Computed values

According to DFT (LDA), CoNiCu(100) surface (P4/nmm, no. 129) (3.7 Å film) has a calculated band gap of 0.00 eV.

According to DFT-HSE06, rock-salt SnSe(110) surface (Fm-3m, no. 225) (14.7 Å film) has a calculated band gap of 0.00 eV. Experimentally, bulk SnSe (orthorhombic, Pnma) has a band gap of 0.9 eV.

At the DFT-PBEsol level, ScPtGa (Pnma, no. 62) shows a calculated band gap of 0.00 eV.

At the DFT-HSE06 level, the (11-20) surface of BaGeAs (P-6m2) (18.3 Å film) shows a calculated band gap of 0.00 eV.

At the DFT-r2SCAN level, TlFeBr3 (Pnma, no. 62) shows a calculated band gap of 1.11 eV.

At the r2SCANh level, Sc3BiSe6 (P21/m, no. 11) shows a calculated band gap of 2.01 eV.

According to DFT-HSE06, Mg2Al3InTe8 (Pm, no. 6) has a calculated band gap of 1.72 eV.

According to DFT-r2SCAN, Bi3O4Cl (P4/mmm, no. 123) has a calculated band gap of 1.26 eV. In the lab, Bi3O4Cl (phase not stated) shows a band gap of 2.8 eV.

According to DFT-r2SCAN, Zn7S3Te4 (Imm2, no. 44) has a calculated band gap of 1.13 eV.

According to revM06, BaNiO3 (P63mc, no. 186) has a calculated band gap of 4.93 eV.

At the r2SCAN+SOC level, BaCa(110) surface (P4/nmm, no. 129) (9.9 Å film) shows a calculated band gap of 0.00 eV.

According to DFT-HSE06, Ti3Ru2Pt(101) surface (P4/mmm, no. 123) (8.8 Å film) has a calculated band gap of 0.00 eV.

According to DFT-HSE06, BiSO3F(110) surface (P21/m, no. 11) (7.6 Å film) has a calculated band gap of 4.61 eV.

According to v2-sregTM, Rb2PdPtO4(010) surface (Amm2, no. 38) (12.1 Å film) has a calculated band gap of 0.00 eV.

According to GW (G0W0@r2SCAN), Hg3Zn2Te5 (Imm2, no. 44) has a calculated band gap of 0.72 eV.

At the DFT-r2SCAN level, α-CaF2(311) surface (4.9 Å film) shows a calculated band gap of 6.02 eV. In the lab, bulk CaF2 (Fm-3m) shows a band gap of 12.0 eV (approximate value).

According to DFT-HSE06, the (100) surface of TaRuRhGa (I-4m2) (6.2 Å film) has a calculated band gap of 0.00 eV.

According to HSE03, the (10-11) surface of MoPd4 (R-3m) (4.7 Å film) has a calculated band gap of 0.00 eV.

At the DFT-r2SCAN level, CoTi2Se4(001) surface (C2/m, no. 12) (10.7 Å film) shows a calculated band gap of 0.00 eV.

At the HISS level, CaLaAl2Si2 (C2/m, no. 12) shows a calculated band gap of 0.00 eV.

According to DFT-PBEsol, TiRh6Al5 (Cmmm, no. 65) has a calculated band gap of 0.00 eV.

At the HISS level, Pt5NiGe3(010) surface (Amm2, no. 38) (5.8 Å film) shows a calculated band gap of 0.00 eV.

At the DFT-HSE06 level, K2Li3AgV2O8 (P-4, no. 81) shows a calculated band gap of 4.33 eV.

At the HISS+SOC level, alpha-ThCl4(001) surface (12.8 Å film) shows a calculated band gap of 6.18 eV.